Calculated properties

r2SCAN0 predicts that Ca3(BO3)2 in R-3c has a computed direct gap Eg^dir of 7.95 eV, a density ρ of 3.16 g cm⁻³ and a decomposition energy (negative if stable) of -56 meV/atom. As measured, it has a density of 3.1 g/cm³ (takedaite, measured specific gravity).